Computed values

tetragonal Sb<sub>2</sub>O<sub>2</sub>Se (I4/mmm, no. 139) | N12 | cell volume per atom 16.4 Å³/atom
trigonal Sn<sub>2</sub>Ge<sub>9</sub>Si (P3m1, no. 156) | SevenNet-0 (machine-learned potential) | minimum optical phonon frequency ω<sub>min</sub> at the Γ point (imaginary modes negative) 17.51 cm^-1
CuInTe2 (I-42d), -1.5% biaxial strain in the (110) plane | HSE06 | minimum optical phonon frequency ω<sub>min</sub> at the Γ point (imaginary modes negative) 49.95 cm^-1
Mg3Sc4Ru (P4/mmm) | r2SCAN | unit cell dimension a 3.254 Å | length of lattice vector c 16.45 Å | crystal density 3.373 g/cm3 | mean nearest-neighbour distance 3.020 Å
monoclinic Pb<sub>2</sub>GeSiTe<sub>8</sub> (C2/m, no. 12) | r2SCAN | minimum optical phonon frequency ω<sub>min</sub> at the Γ point (imaginary modes negative) -59.77 cm^-1
tetragonal cesium tin bromide (I4/mcm, no. 140) | PBEsol | cell volume per atom 37.8 Å³/atom
trigonal Zn<sub>4</sub>Ca<sub>4</sub>S<sub>5</sub>Se<sub>3</sub> (P3m1, no. 156) | PBEsol | electron band mass 0.24 m_e
trigonal AlPGeS (P3m1, no. 156), on the lattice of AlPSiS | LDA | calculated energy gap 0.54 eV